We ran DFT (r2SCAN) on an In atom (with a share of the trapped electrons; neighbours O at 2.13, 2.23, 2.25 and 2.53 Å; nearest metal In at 2.96 Å; 1.79 Å from the defect) at an O vacancy (charge 0; the missing O was bonded to 4 In; nearest metals In at 1.8 Å, In at 2.1 Å, In at 2.2 Å, In at 2.8 Å and In at 3.5 Å) in amorphous phase of In-Ga-Zn-O with 4:1:1 cation stoichiometry (remark: such values missed their lab check, which had only other elements; a learned potential made the glass; includes a lasting rearrangement of the glass; the sign means little, as η is near 1) and found that its ¹¹⁵In nuclear quadrupole coupling constant (C_Q) is 274 MHz and its η (EFG) is 0.91.
When an In atom (bonded to 6 O; to 4 O without the defect; 3.95 Å from the defect) at an O vacancy (charge 0; the missing O was bonded to 3 In; nearest metals In at 1.7 Å, In at 2.1 Å, In at 3.4 Å, In at 3.6 Å and In at 3.8 Å) in amorphous ternary oxide containing indium and zinc in a mole ratio of 2 to 1 is calculated with DFT (r2SCAN) (remark: such values missed their lab check, which had only other elements; a learned potential made the glass; it may ionize in a larger cell), the ¹¹⁵In nuclear quadrupole coupling constant (C_Q) is 254 MHz and the η (EFG) is 0.16.
We ran LAK on r2SCAN geometries on an In atom (with a share of the trapped electrons; neighbours O at 2.11, 2.12, 2.15 and 2.35 Å; nearest metal In at 3.05 Å; 4.42 Å from the defect) at interstitial H (charge -1; as a hydroxyl; nearest metals In at 2.6 Å, In at 2.7 Å, In at 2.8 Å, In at 2.8 Å and In at 2.9 Å) in amorphous form of In$_{2}$O$_{3}$ (remark: such values missed their lab check, which had only other elements; a learned potential made the glass; metals trap two of the electrons, and in HSE06 such forms are almost never as stable as charge +1; includes a lasting rearrangement of the glass) and found that its ¹¹⁵In nuclear quadrupole coupling constant (C_Q) is -224 MHz and its η (EFG) is 0.55.
When an In atom (bonded to 6 O; 3.35 Å from the defect) at interstitial H (charge -1; as H on metal; nearest metals Zn at 1.9 Å, In at 1.9 Å, In at 2.1 Å, In at 3.1 Å and In at 3.2 Å) in amorphous phase of In-Ga-Zn-O with 3:1:1 cation stoichiometry is calculated with DFT (r2SCAN) (remark: such values missed their lab check, which had only other elements; a learned potential made the glass; usually not the lowest form at this charge; includes a lasting rearrangement of the glass; the sign means little, as η is near 1), the ¹¹⁵In nuclear quadrupole coupling constant (C_Q) is 152 MHz and the η (EFG) is 0.95.
When an In atom (bonded to 5 O; 3.72 Å from the defect) at an O vacancy with one H 2.6 Å away (charge -1; as H on metal; the missing O was bonded to 2 In and 1 Zn; the metals nearest to the vacant site are In at 1.5 Å, In at 1.9 Å, Zn at 3.3 Å, Zn at 3.4 Å and Zn at 3.5 Å) in amorphous InGaZnO4 of low density (5.53 g/cm³) is calculated with DFT (r2SCAN) (remark: such values missed their lab check, which had only other elements; a learned potential made the glass; the structure isn't a minimum in HSE06; metals trap two of the electrons, and in HSE06 such forms are almost never as stable as charge +1), the ¹¹⁵In nuclear quadrupole coupling constant (C_Q) is -185 MHz and the η (EFG) is 0.25.
We ran LAK on r2SCAN geometries on an In atom (bonded to 6 O at 2.04 to 2.40 Å) in amorphous phase of In-Ga-Zn-O with 2:3:1 cation stoichiometry (defect-free, quenched sample 3) (remark: such values missed their lab check, which had only other elements; a learned potential made the glass) and found that its ¹¹⁵In nuclear quadrupole coupling constant (C_Q) is 229 MHz.
We ran r2SCAN with semicore states on an In atom (bonded to 5 O at 2.06 to 2.34 Å) in amorphous In-Ga oxide (In:Ga = 1:2) (defect-free, quenched sample 5) (remark: such values missed their lab check, which had only other elements; a learned potential made the glass) and found that its ¹¹⁵In nuclear quadrupole coupling constant (C_Q) is -162 MHz.
When an In atom (neighbours O at 2.16, 2.18, 2.21, 2.29, 2.39 and 2.60 Å; H at 1.84 Å; nearest metal In at 3.28 Å; 1.84 Å from the defect) at interstitial H (charge -1; as H on metal; nearest metals In at 1.8 Å, In at 2.1 Å, In at 2.3 Å, In at 2.8 Å and In at 3.5 Å) in amorphous In-Ga oxide (In:Ga = 3:1) is calculated with HSE06 on r2SCAN geometries (remark: such values missed their lab check, which had only other elements; a learned potential made the glass; usually not the lowest form at this charge; the sign means little, as η is near 1), the ¹¹⁵In nuclear quadrupole coupling constant (C_Q) is 237 MHz and the η (EFG) is 0.90.
When an In atom (bonded to 5 O at 2.14 to 2.24 Å) in amorphous In-Zn oxide (In:Zn = 1:1) (defect-free, quenched sample 7) is calculated with r2SCAN with semicore states (remark: such values missed their lab check, which had only other elements; a learned potential made the glass), the ¹¹⁵In nuclear quadrupole coupling constant (C_Q) is 269 MHz.
We ran LAK on r2SCAN geometries on an In atom (bonded to 4 O; to 6 O without the defect; 2.39 Å from the defect) at interstitial H (charge -1; as a hydroxyl; nearest metals Ga at 2.3 Å, In at 2.4 Å, In at 2.5 Å, In at 2.7 Å and In at 2.8 Å) in amorphous ternary oxide containing indium and gallium in a mole ratio of 2 to 1 (remark: such values missed their lab check, which had only other elements; a learned potential made the glass; it may ionize in a larger cell; metals trap two of the electrons, and in HSE06 such forms are almost never as stable as charge +1) and found that its ¹¹⁵In nuclear quadrupole coupling constant (C_Q) is -184 MHz.
When an In atom (bonded to 5 O at 2.00 to 2.29 Å) in amorphous ternary oxide containing indium and zinc in a mole ratio of 5 to 1 (defect-free, quenched sample 5) is calculated with r2SCAN with semicore states (remark: such values missed their lab check, which had only other elements; a learned potential made the glass), the ¹¹⁵In nuclear quadrupole coupling constant (C_Q) is -333 MHz.
When an In atom (bonded to 5 O; 2.83 Å from the defect) at interstitial H (charge +1; as a hydroxyl; nearest metals Zn at 2.5 Å, Zn at 2.6 Å, In at 2.8 Å, In at 2.8 Å and In at 3.2 Å) in amorphous In-Ga-Zn oxide (In:Ga:Zn = 2:1:2) is calculated with LAK on r2SCAN geometries (remark: such values missed their lab check, which had only other elements; a learned potential made the glass; includes a lasting rearrangement of the glass), the ¹¹⁵In nuclear quadrupole coupling constant (C_Q) is -214 MHz.